First-principles data

Q: What does DFT-LDA give for a (100)-oriented Ba3SiCl2 surface (Immm) (11.7 Å thick layer) (remark: doubtful: it includes the strain energy of another functional's geometry)?
A: The specific surface energy is 0.59 J/m^2.

Q: What does DFT-LDA give for a (110)-oriented WMn2Al surface (Fm-3m) (4.1 Å thick layer) (remark: doubtful: it includes the strain energy of another functional's geometry)?
A: The specific surface energy is 3.19 J/m^2.

Task: estimate the HSE06 hybrid DFT result for a (10-10)-oriented Pd3Ni3Ge2Si surface (P-62m) (16.1 Å thick layer) (remark: doubtful: it includes the strain energy of another functional's geometry).
Answer: specific surface energy 1.61 J/m^2

Task: estimate the HSE06 hybrid DFT result for a (110)-oriented MgZr2Pt surface (P4mm) (7.0 Å thick layer) (remark: doubtful: it includes the strain energy of another functional's geometry).
Answer: specific surface energy 1.61 J/m^2

Q: What does PBEsol+D3(BJ) give for a (100)-oriented cristobalite-type GeO2 surface (P4_12_12) (5.0 Å thick layer) (remark: doubtful: it includes the strain energy of another functional's geometry)?
A: The specific surface energy is 0.55 J/m^2.

Q: What does WC give for a (100)-oriented TaPd surface (P4/nmm) (4.9 Å thick layer) (remark: doubtful: it includes the strain energy of another functional's geometry)?
A: The specific surface energy is 2.82 J/m^2.

Task: estimate the DFT-LDA result for a (001)-oriented MgIr2O6 surface (P4_2/mnm) (9.3 Å thick layer) (remark: doubtful: it includes the strain energy of another functional's geometry).
Answer: specific surface energy 2.98 J/m^2

Task: estimate the MACE-MPA-0 (machine-learned potential) result for the (110) surface of B2 ScZn (Pm-3m) (4.7 Å film).
Answer: specific surface energy 1.24 J/m^2

Task: estimate the DFT (PBEsol) result for the (100) surface of Hf6MoAl (I4/mmm) (11.3 Å film).
Answer: specific surface energy 1.90 J/m^2

Task: estimate the r2SCAN+rVV10 result for the (010) surface of Ba2MgAl2As4 (C2/m) (4.0 Å film).
Answer: specific surface energy 0.67 J/m^2

Task: estimate the r2SCAN+SOC result for a (110)-oriented Ba5Ga surface (P4/mmm) (5.8 Å thick layer) (remark: doubtful: it includes the strain energy of another functional's geometry).
Answer: specific surface energy 0.34 J/m^2

Task: estimate the HSE06 hybrid DFT result for a (001)-oriented Hf4NbN5 surface (I4/m) (9.0 Å thick layer) (remark: doubtful: it includes the strain energy of another functional's geometry).
Answer: specific surface energy 1.67 J/m^2